First-principles data

Task: estimate the HISS result for a regular Si atom (as a self-trapping site) near the interface of La-doped HfO2/SiO2 on Si(001) (0.3 Å from the second SiO$_2$/HfO$_2$ interface, numbered 3, into amorphous HfO$_2$, 5 O bonded) (remark: one site in one model; shallow levels aren't counted; a lower state of another sort isn't counted).
Answer: equilibrium charge state for any Fermi level position in the Si gap 0.00 e

Task: estimate the TASK result for C on Si's site near the interface of SiO2 on Si(001) (model 3) (distance from interface 1 into the Si: 3.6 Å) (remark: one site in one model; shallow levels aren't counted).
Answer: equilibrium charge state for any Fermi level position in the Si gap 0.00 e